Formula  Case  Functional  Remark  C_Q (e²qQ/h) of ¹⁷O [MHz]
amorphous InGaZnO4 with a low mass density of 5.53 g cm⁻³  O atom (bonded to 2 In and 2 Zn at 1.99 to 2.16 Å), melt-quench model no. 4, without defects  r2SCAN with semicore states  such values missed their lab check; a learned potential made the glass  -1.85